Computed values

Ni3Fe2Mn (space group P4/nmm) by HSE => magnetic moment 1.9 μB/atom
Ni3PtCo (space group R3m) by PET-OMat-S (machine-learned potential) => formation energy 0.0 eV/atom
AlGaIn2P4 (space group Pm), V_In^× (site 2 of 4), 32 atoms per supercell, pure elements as reference by AM05 (remark: doubtful: it includes the strain energy of another functional's geometry) => formation energy 4.0 eV
Zr4PdAg (space group P4/mmm), (101) surface, 12.6 Å film by mBEEF => density of states within about 0.2 eV of the Fermi level 0.810 states/eV per atom
HfVS2Se2 (space group C2/m), sheet, 1 layer by rVV10 => work function 5.8 eV
In6AuCuLa2 (space group Amm2) by BEEF-vdW => formation energy -0.4 eV/atom
sodium tetrathiotantalate (Na3TaS4) (space group I-42m) by GGA-PBEsol => elastic constant C13 20.60 GPa, elastic constant C33 28.99 GPa, elastic constant C44 6.45 GPa, Poisson's ratio (Hill average) 0.389, longitudinal speed of sound in a polycrystal 3.351 km/s, transverse speed of sound in a polycrystal 1.429 km/s
GaTa4Te2Se2S4 (space group Imm2) by HSE => density of states within about 0.4 eV of the Fermi level 0.220 states/eV per atom
2H-strontium nickelate by PBEsol+U => electron effective mass 1.30 m_e
TaWS2Se2, sheet by GGA-PBEsol (remark: doubtful) => work function 5.7 eV
LiLa2FeO6 (space group R-3), Ti substituting for La, 1 in 8 by MS0 (remark: not the ground state; doubtful: it includes the strain energy of another functional's geometry) => substitution energy 1.6 eV
Ba2Cu3O5 (space group C2/m), Zn substituting for Cu (4-fold site), 1 in 15 by r²SCAN => substitution energy -1.0 eV
NiMnN2 (space group I-42d), (110) face, 6.0 Å thin film by GGA-PBEsol => surface energy 1.5 J/m2
HfTi2GeO8 (space group Cm), Bi substituting for Ti (5-fold site), 1 in 6 by HSE => calculated widest gap near the Fermi level 1.656 eV, calculated gap between filled and empty levels 1.181 eV, net spin moment of the cell 1 μB, largest spin moment on one atom 0.228 μB
ZnLa2Mg (space group P4/mmm), (110) face, 8.0 Å thin film by HISS (remark: doubtful: it includes the strain energy of another functional's geometry) => surface energy 0.9 J/m2
pyrochlore calcium pyroniobate, Ru_Ca, 1 out of 8 by LDA (remark: doubtful) => calculated widest gap near the Fermi level 0.546 eV [experimental value: undoped Ca2Nb2O7 (phase not stated): band gap = 4.3 eV (powder)]